Computed values

Within r2SCAN with spin–orbit coupling, monoclinic Ca3 Hf1 N6 Zr2 (C2/m, no. 12) is found to have a valence-band spin splitting of 0.00 meV, a coefficient α of the SOC-induced valence-band spin splitting of 0.00 eV Å, a conduction-band spin splitting Δc of 0.00 meV and a conduction-band spin-splitting coefficient α of 0.00 eV Å. Within r2SCAN with spin–orbit coupling, monoclinic Cu₂SiS₃ is found to have a valence-band spin splitting of 0.00 meV, a coefficient α of the SOC-induced valence-band spin splitting of 0.06 eV Å and a conduction-band spin splitting Δc of 0.00 meV. Within r2SCAN with spin–orbit coupling, C16H18ClN3O (P-1) is found to have a valence-band spin splitting of 0.00 meV, a coefficient α of the SOC-induced valence-band spin splitting of 0.00 eV Å, a conduction-band spin splitting Δc of 0.00 meV and a conduction-band spin-splitting coefficient α of 0.00 eV Å. Within r2SCAN with spin–orbit coupling, NaInSnS4 (I-4) is found to have a valence-band spin splitting of 4 meV, a coefficient α of the SOC-induced valence-band spin splitting of 0.08 eV Å and a conduction-band spin splitting Δc of 0.00 meV.